| Crystal | Space group | Functional | Remark | Electron effective mass m* [m₀] |
|---|---|---|---|---|
| rhombohedral Ga2TeS | R3m | mBEEF | - | 0.21 |
| tetragonal GaAuTe2 | I-42d | HSE06 | doubtful: the gap is so narrow that the bands may be inverted | 0.03 |
| BaMgSO | Cmcm | r²SCAN | - | 0.50 |
| KRbLaYTeS3 | Pm | r²SCAN | doubtful | 0.59 |
| CaMgGe | P4/nmm | HSEsol | doubtful | 0.41 |
| orthorhombic B5N3PAs | Imm2 | GFN1-xTB (tight binding) | - | 0.87 |
| tetragonal CdNaCsTe2 | I-4m2 | r²SCAN | - | 0.20 |
| orthorhombic Ca3Te2Se | Immm | GGA-PBEsol | doubtful | 0.36 |
| trigonal Hf2LiN3 | P-3m1 | GGA-PBEsol | - | 0.59 |
| monoclinic SnGe2Si6C | Cm | HSE06 | - | 0.27 |
| rhombohedral Al7N2P5 | R3m | LDA | doubtful: the gap is so narrow that the bands may be inverted | 0.20 |
| rhombohedral Mg3BeS3Se | R3m | LDA | doubtful | 0.42 |
| orthorhombic Zn3CdSTe3 | Amm2 | LDA+U | - | 0.12 |
| monoclinic InAlLa2O6 | P21/c | r²SCAN | - | 0.63 |
| CaPbTe2 | R-3m | GLLB-SC | - | 0.24 |
| tetragonal ScCs2Cl5 | P4/mmm | GGA-PBEsol | doubtful | 2.49 |
| trigonal K3H2Cl | P-3m1 | GGA-PBEsol | - | 0.51 |
| rhombohedral SbGaF6 | R-3 | GGA-PBEsol | doubtful | 0.73 |
| Sr2GaNbO6 | I4/m | MS1 | doubtful | 1.53 |
| tetragonal Zn2CaSrCl8 | I-4 | optB88-vdW | - | 0.40 |
| tetragonal AlCa2LiO4 | I-42m | GGA-PBEsol | - | 0.44 |
| monoclinic ScYGe2O7 | C2 | optB88-vdW | - | 0.48 |
| monoclinic SrBa5Se2Te4 | C2/m | r²SCAN | doubtful | 0.40 |
| rhombohedral Pb5SeTe4 | R3m | HISS | - | 0.35 |
| rhombohedral Mg2Cd3STe4 | R3m | HSE06 | - | 0.17 |
| tetragonal InK3Br4 | I4/mmm | GGA-PBEsol | - | 0.39 |
| orthorhombic CaSrBa2Se4 | Cmmm | r²SCAN | doubtful | 0.41 |
| tetragonal InNaTe2 | I-42d | TASK | - | 0.52 |
| Ge3Sn3Se2Te4 | C2/m | HSE06 | doubtful | 0.18 |
| monoclinic BClBrI | P21/m | LDA | - | 1.81 |
| hexagonal GaInBP3 | P63mc | HSE06 | - | 0.24 |
| trigonal Al6PAs4Sb | P3m1 | r²SCAN | - | 0.39 |